DFT results

NbPtS3Se (space group P3m1, no. 156)
functional: vdW-DF
density of states within about 0.2 eV of the Fermi energy: 0.407 states/eV per atom

HfZr3Se12 (space group Cm, no. 8)
functional: SevenNet-0+D3(BJ) (machine-learned potential)
volume: 22 Å³ per atom

MgHg2ZnTe4 (space group Pmm2), -2% uniaxial strain along [001]
functional: hybrid DFT (HSE06)
longest Te bond length in the first coordination shell: 2.838 Å
average transverse strain: 0.775 %

HfNiAl (space group P-62m, no. 189), -1.2% uniaxial strain along [1-100]
functional: CHGNet 0.3.0 (machine-learned potential)
remark: doubtful: it relaxed to a cell whose proportions differ from the given one's by over 8%
energy difference ΔE with respect to the unstrained lattice: 0.292 meV/atom
longitudinal stress in uniaxial tension (+) or compression (−): -0.455 GPa